Calculations on an O atom (neighbours Zn at 1.98 Å (which has 4 O), In at 2.08 Å (5 O), In at 2.13 Å (4 O), Ga at 2.32 Å (4 O); 2.23 Å from the defect) at an O vacancy (charge 0; the missing O was bonded to 1 In, 2 Ga and 1 Zn; nearest metals Ga at 1.5 Å, Ga at 1.7 Å, Zn at 2.2 Å, In at 2.4 Å and Ga at 3.5 Å) in InGaZnO$_4$ in the amorphous phase (1 eV broadening, energies calibrated against the measured ZnO peak) with r²SCAN with half a core hole (remark: such values missed their lab check; a learned potential made the glass) yield an O K-edge absorption onset at a cross section of 0.25 Mb of 531.11 eV, a spectral centroid E$_c$ of the oxygen K-edge absorption in the range 528 to 548 eV of 538.25 eV, a location of the 1st of 4 maxima in the O K-edge absorption cross-section of 533.1 eV, a photon energy of O K-edge absorption peak 2 of 4 of 535.4 eV, an O K-edge XAS peak energy E$_{peak}$ (3rd of 4) of 537.1 eV and an E$_{peak}$ (O K-edge XAS, peak 4 of 4) of 540.5 eV.